Computed values

amorphous HfO2 surface with an OH density of 6.7 nm⁻², reaction [C6H6N]* + Hf(NO3)4 → NO3* + [C6H6N]Hf(NO3)3 at a full inhibitor layer of aniline (bound by aniline + OH* → C6H6N* + H2O; 4.2 per nm²), surface cell area 1.19 nm²; rev-vdW-DF2//r²SCAN+rVV10 (remark: not checked against measurements; one patch of a glass that a learned potential made); reaction energy before product desorption, relative to the separated reactants: -0.68 eV; reaction energy from the separated reactants to the separated products: 0.79 eV